{"compound": "Be2SnSiAs4", "space_group": "I-4", "system": "-1.6% biaxial strain in the (110) plane", "method": "vdW-DF-cx", "energy relative to the unstrained cell [meV/atom]": 5.448, "mean in-plane stress, positive in tension [GPa]": -2.650}
{"compound": "Ba2Sb", "space_group": "I4/mmm, no. 139", "system": "uniaxial [110] strain of -1.5%", "method": "PET-OMat-S (machine-learned potential)", "energy relative to the unstrained cell [meV/atom]": 1.145, "uniaxial stress, positive in tension [GPa]": -0.567}
{"compound": "Al2GaN3", "space_group": "P3m1, no. 156", "system": "-1% biaxial strain parallel to (0001)", "method": "PET-OMat-S (machine-learned potential)", "energy relative to the unstrained cell [meV/atom]": 3.164, "mean in-plane stress, positive in tension [GPa]": -4.679}
{"compound": "BrCl3Sb4Se4", "space_group": "P3m1, no. 156", "system": "uniaxial [1-100] strain of -3.6%", "method": "r2SCAN+D3(BJ)", "energy relative to the unstrained cell [meV/atom]": 5.167, "uniaxial stress, positive in tension [GPa]": -1.433}
{"compound": "BeTe", "space_group": "P42/mnm", "system": "-1% uniaxial strain along [110]", "method": "DFT (PBEsol)", "energy relative to the unstrained cell [meV/atom]": 0.388, "uniaxial stress, positive in tension [GPa]": -0.531}
{"compound": "Sr8RuIr3", "space_group": "Pm-3m", "system": "+2% uniaxial strain along [111], other dimensions held", "method": "SevenNet-0 (machine-learned potential)", "energy relative to the unstrained cell [meV/atom]": 1.724, "uniaxial stress, positive in tension [GPa]": 0.828}
{"compound": "Al3CuNiPt", "space_group": "P3m1, no. 156", "system": "uniaxial [1-100] strain of +2.4%", "method": "vdW-DF-C09", "remark": "doubtful", "energy relative to the unstrained cell [meV/atom]": 2.943}
{"compound": "plattnerite (O2Pb)", "system": "uniaxial [100] strain of +1.5%", "method": "DFT-LDA", "remark": "doubtful: the cells may differ in a second way, such as a distortion that only some of them made, so their differences needn't come from the stated change", "energy relative to the unstrained cell [meV/atom]": -0.582, "uniaxial stress, positive in tension [GPa]": 0.709}